First-principles data

optB88-vdW gives alpha-MoGe2 a density of states within about 0.4 eV of the Fermi level of 0.154 states/eV per atom.

r2SCAN predicts that Mo2As2P [Cm] has a density of states within about 0.4 eV of the Fermi level of 0.257 states/eV per atom and an energy relative to the Imm2 order with 30% unlike pairs of -25.61 meV/atom.

r2SCAN+SOC gives Ti6RuTeSe [P-62m] a density of states within about 0.4 eV of the Fermi level of 0.816 states/eV per atom and an energy relative to the P-6 order of 0.928 meV/atom.

LDA gives MnCoNi2 [Pmmm] a density of states within about 0.4 eV of the Fermi level of 1.339 states/eV per atom and a largest spin moment on one atom of 2.578 μB.

GAM predicts that ZrMoSi [Pnma] ((100) biaxial strain, ε∥ = +2%, ε⊥ = 0) has a density of states within about 0.4 eV of the Fermi level of 0.497 states/eV per atom, an energy relative to the unstrained cell of 17.45 meV/atom and a mean in-plane stress, positive in tension of 9.072 GPa.

r2SCAN+D3(BJ) gives TiSn2Te6 [R-3] (ordered, space group R-3, 33% unlike pairs) a density of states within about 0.4 eV of the Fermi level of 0.459 states/eV per atom and an energy relative to the R-3 order with 67% unlike pairs of -11.95 meV/atom.

PBEsol predicts that Ag3BiO4 [Aem2] has a density of states within about 0.4 eV of the Fermi level of 0.384 states/eV per atom and an energy relative to the I-42m order of -125.7 meV/atom.

r2SCAN+D3(BJ) predicts that VSn4Se10 [P-3m1] has a density of states within about 0.4 eV of the Fermi level of 0.203 states/eV per atom, a spin polarisation near the Fermi level of 66.59 % and a largest spin moment on one atom of 1.639 μB.